DFT results

With r2SCAN+rVV10, we obtain for a vanadium-for-Mo substitution in ordered W0.8Mo0.2 (space group I4/m, no. 87) (1 out of 5) a substitution energy of -0.5 eV.
With MACE-MPA-0 (machine-learned potential), we obtain for DyCd(110) (space group Pm-3m, no. 221) (t_film = 13.1 Å) a surface energy of 0.8 J/m².
With HSE06, we obtain for MgC2 (space group P42/mnm) a volume of 13 Å³ per atom.
With r2SCAN-L, we obtain for the point defect Ir(Al) in PdAl (space group P2_13, no. 198) (1 out of 16) a density of states within about 0.4 eV of the Fermi level of 0.377 states/eV per atom.
Calculations on Ca3CuGa3Sn2 (space group P-62m, no. 189) with r2SCAN yield a calculated band gap of 0.0 eV.
With HSE06, we obtain for Ti2Pt3Zn2(0001) (space group R-3m, no. 166) (t_film = 19.9 Å) a work function of 4.4 eV.
Calculations on the (010) surface of Ca6Pt5Ag (space group Cmmm) (7.3 Å film) with HSE06 (remark: doubtful: the k-mesh, or the interpolation on it, may be too coarse) yield a density of states within about 0.2 eV of the Fermi level of 0.218 states/eV per atom.
Calculations on TlPbBr3 (space group Cmcm) with PET-OMat-S (machine-learned potential) yield a formation energy of -1.1 eV per atom.